First-principles data

formula & space group & system & functional & remark & result \\
\hline
Hf0.111Zr0.889Se2 & P-3m1 & random alloy & r²SCAN+rVV10 & - & enthalpy of formation -1.6 eV per atom \\
4H-tin disulfide & P63mc & Sn antisite on the S site, site 2a: 0 0 0.12 & r²SCAN+rVV10 with HSE06 band edges & further charges may be stable & PL FWHM (300 K, hole capture, initial charge +2) 0.39 eV \\
hexagonal AuCaSb & P63mc & (0001) surface plane, outermost layer Au, subsurface Sb and, on the other side, outermost layer Ca, subsurface Sb & r²SCAN & - & average surface energy 1.03 J m⁻²; average of the principal surface stresses (mean of both faces, tension positive) -0.3 N/m \\
tetragonal GeS2 (germanium disulfide) & I-42d & Sb substitutional on Ge & r²SCAN with HSE06 band edges & - & (+/0) thermodynamic transition level above the valence band edge 1.73 eV; donor ionization energy (+/0) 1.97 eV; acceptor ionization energy (0/-) 1.97 eV; (0/-) thermodynamic transition level below the conduction band edge 1.73 eV \\
SnTe & Pnma & (001) surface, ending in Sn over Te & r²SCAN+rVV10 & - & γ_surf 0.3 J m⁻² \\
ThPt2Ge2 & P4/nmm & (001) surface, ending in Pt over 2 Ge and, on the other side, ending in Th over Ge & r²SCAN & - & average surface energy 1.74 J m⁻²; average of the principal surface stresses (mean of both faces, tension positive) 0.3 N/m \\
hexagonal Ru2B3 & P63/mmc & dilute Sb impurity & r²SCAN & it replaces B; with a chemical potential of -0.36 eV for the replaced atom & solution enthalpy referenced to the pure solute element 5.39 eV \\
monoclinic Nd(SO4)(OH) (neodymium hydroxysulfate) & P21/c & O interstitial & r²SCAN with HSE06 band edges & 4f levels left out & (2+/+) thermodynamic transition level above the valence band edge 1.06 eV; (2+/+) thermodynamic transition level below the conduction band edge 6.33 eV; (+/0) thermodynamic transition level above the valence band edge 2.13 eV; donor ionization energy (+/0) 5.26 eV; acceptor ionization energy (0/-) 3.50 eV; (0/-) thermodynamic transition level below the conduction band edge 3.88 eV \\
YSnF7 & P21/c & Y on Sn's site & r²SCAN with HSE06 band edges & further charges may be stable & PL band width W(300 K) for electron capture by the 0 state 1.01 eV \\
Ge4SeS3 & P-1 & - & r²SCAN+rVV10 & - & layer thickness d (between outermost atomic centres) 2.60 angstrom; bulk interlayer spacing 5.33 angstrom; shortest interlayer contact 3.30 angstrom \\
wurtzite beryllium oxide & - & Li substitutional on Be & HSE06 & shallow levels aren't counted & highest charge state in which the defect is stable 1 e; lowest stable charge state -1 e \\
ZrSe3 & P21/m & P on Se's site, site 2e at 0.04 0.25 0.83 & r²SCAN+rVV10 with HSE06 band edges & - & unpaired-electron count n_unp at a net charge of 0 1; unpaired-electron count n_unp at a net charge of -1 0.00 \\
4H-SiC & P63mc & Rh on C's site, site 2a at 0 0 0.19 & HSE06 & - & (+/0) thermodynamic transition level above the valence band edge 2.50 eV; donor ionization energy (+/0) 0.65 eV; acceptor ionization energy (0/-) 2.61 eV; (0/-) thermodynamic transition level below the conduction band edge 0.53 eV \\
LiLa4CuO8 & Cmmm & (010) surface, ending in O over O and 2 La, from the bulk band edges & r²SCAN & - & electron affinity χ 3.7 eV \\
MoS2 (molybdenum disulfide) & - & diffusion of interstitial Ti, bulk 2H, q=+2, unpaired electrons: 2 & RPA+ on HSE06's orbitals & r2SCAN's barrier changed by -0.16 eV from the smaller supercell to the larger, so it may not be converged in the cell's size; The program warned of gap_may_close; this method missed its lab check & (0 0 1) in-plane migration barrier 1.17 eV \\
rocksalt lead sulfide & - & (100) surface plane, outermost layer PbS, subsurface PbS & r²SCAN+rVV10 & - & out-of-plane displacement of outer lead atoms (positive away from the slab centre) -0.05 angstrom; out-of-plane displacement of outer sulfur atoms (positive away from the slab centre) -0.09 angstrom \\